According to r2SCAN meta-GGA, a Ga atom (neighbours O at 1.85, 1.86, 1.86 and 1.89 Å; nearest metal In at 2.98 Å; 3.29 Å from the defect) at an O vacancy (charge +2; the missing O was bonded to 3 In and 1 Zn; nearest metals In at 1.8 Å, Zn at 2.2 Å, In at 2.4 Å, In at 2.6 Å and Zn at 3.3 Å) in InGaZnO4 quenched into the amorphous state at 270 K ps⁻¹ (remark: not checked against measurements; a learned potential made the glass; includes a lasting rearrangement of the glass; without the cell's charged background, about 0.2 eV higher per unit of positive charge; with the core hole its sign may differ) has a ΔEB(Ga 1s, initial state) with respect to the pristine-film Ga average of 0.58 eV and an initial-state gallium 1s core-electron binding energy minus that of the same atom without the defect of 0.78 eV.